Simulation summary

[PBEsol] Cr3GaN (Cmcm, no. 63) (remark: doubtful): volumetric mass density = 7.353 g cm⁻³, average nearest-neighbor distance = 2.035 Å, unit-cell parameter a = 2.804 Å, lattice constant b = 10.01 Å, c-axis lattice parameter = 7.718 Å, mean distance between the chromium site and the 2 closest atoms = 1.918 Å